We ran ωB97M-V//ωB97X-D3(BJ) on fragmentation of a free Cu(NH2) molecule into Cu⁺ + NH2⁻ by inelastic electron scattering (remark: not checked against measurements) and found that its thermochemical onset at 0 K is 9.60 eV.

When the reaction ZnEt2 → C4H9Zn* + H* (by C-H scission, with the H going to the surface's N; ZnEt2 = diethylzinc) on clean (100)-oriented TiN surface (1.16 nm² surface unit cell) is calculated with RPBE//r2SCAN+rVV10 (remark: r2SCAN+rVV10 missed its lab check on barriers), the activation energy E_a referenced to the adsorbed state is 1.56 eV and the transition-state energy referenced to the reactants at infinite separation is 1.90 eV.